Calculated properties

At the HSE06 level, the (001) surface of LiRuO3 in P21/m (7.1 Å film) (remark: doubtful) shows a work function of 6.31 eV.
At the r2SCAN+SOC level, Ag5Al (11-20) in P-3m1, no. 164 (slab thickness = 8.7 Å) shows a work function of 4.22 eV.
At the LDA level, a two-dimensional (2D) nanosheet of GeSbTe3 in R3m, no. 160 (3-layer stack) (remark: doubtful) shows a work function of 4.98 eV.
At the r2SCAN level, a slab model of the (110) surface of SrCaPtAu (thickness t ≈ 8 Å) (remark: doubtful: the k-mesh, or the interpolation on it, may be too coarse) shows a work function of 2.72 eV.
According to SOGGA, Ba2LaRh (101) in P4/nmm, no. 129 (slab thickness = 12.0 Å) has a work function of 2.36 eV.
According to HSEsol, a slab model of the (10-11) surface of Cr2Pd2C (thickness: approx. 7 Å, indexing: ordered cell, substitution: Fe for outermost Cr) (remark: doubtful) has a work function of 4.74 eV.
According to r2SCAN, Zr2In (001) in C2/m, no. 12 (slab thickness = 20.7 Å) has a work function of 3.62 eV.
At the HSEsol level, WCo8 (001) in I4/mmm, no. 139 (slab thickness = 7.0 Å) (remark: doubtful) shows a work function of 4.23 eV.
According to r2SCAN, the (100) surface of BaAu in Pnma (16.5 Å film) has a work function of 2.05 eV.
At the r2SCAN level, a slab model of the (110) surface of Y2PtIn (thickness: approx. 10 Å, indexing: ordered cell, substitution: Ga for outermost In) shows a work function of 3.25 eV.
According to r2SCAN, Ag3Cu4 (11-20) in R-3m, no. 166 (slab thickness = 4.1 Å) (remark: doubtful: the k-mesh, or the interpolation on it, may be too coarse) has a work function of 4.27 eV.
According to HISS, the (100) surface of PdNiAu6 in I4/mmm (10.1 Å film) has a work function of 5.15 eV.
According to r2SCAN, In2AlTe4 (101) in I-42m, no. 121 (slab thickness = 5.7 Å) has a work function of 4.05 eV.
At the r2SCAN level, MgPt2Al (100) in I4/mmm, no. 139 (slab thickness = 10.2 Å) shows a work function of 4.48 eV.
According to optB88-vdW, the (10-11) surface of Ta2W in P-3m1 (9.2 Å film) has a work function of 3.69 eV.
According to PBEsol, inverse Heusler Mn2CoGa (110) in F-43m, no. 216 (slab thickness = 8.0 Å) (remark: doubtful) has a work function of 4.74 eV.